## Ca3Cd2 (Immm)
PET-OMAD-S (machine-learned potential) results
compression modulus: 29 GPa

## LaY3Sc4Sb4 (I4mm, #107)
DFT (PBEsol) results
compression modulus: 74 GPa

## HfZrMoN3 (P-6m2, #187)
PET-MAD-S 1.6 (machine-learned potential) results
compression modulus: 245 GPa

## Al5P3Sb2 (Imm2)
PET-OMAD-S (machine-learned potential) results
compression modulus: 67 GPa

## SrCa2MgO4 (Cmmm)
DFT (PBEsol) results
compression modulus: 114 GPa

## Al6P5As (P-4m2, #115)
PET-MAD-S 1.6 (machine-learned potential) results
compression modulus: 77 GPa

## Zr2TiOs3 (P-3m1)
DFT (PBEsol) results
compression modulus: 236 GPa

## KSnP (R3m, #160)
MACE-MPA-0 (machine-learned potential) results
compression modulus: 30 GPa

## Ba3Mg2Cu2Bi4 (P-3m1, #164)
PET-MAD-S 1.6 (machine-learned potential) results
compression modulus: 39 GPa

## Zr4GeC2S (P-6m2)
DFT (PBEsol) results
compression modulus: 166 GPa

## LaMn2Ga2 (I4/mmm, #139)
DFT (PBEsol) results
remark: not the ground state
compression modulus: 85 GPa

## PtCu3 (Pmmm, #47)
DFT (PBEsol) results
compression modulus: 193 GPa